First-principles data

DFT (PBEsol) gives TaIr2Co (space group Ama2) a formation energy of -0.5 eV/atom.
DFT (PBEsol) predicts that tetragonal Tl₂Ag₂SeS (space group P4mm, #99) (1 + 1 superlattice) has a formation energy of -0.2 eV/atom.